{"compound": "AgAlSiSe4", "space_group": "I-4", "method": "WC", "hole conductivity effective mass (directional harmonic mean) [m₀]": 0.840}
{"compound": "Bi3InSb2Te9", "space_group": "Cm", "system": "two-dimensional crystal, N = 2 layers", "method": "r2SCAN+D3(BJ)", "hole conductivity effective mass (directional harmonic mean) [m₀]": 1.113}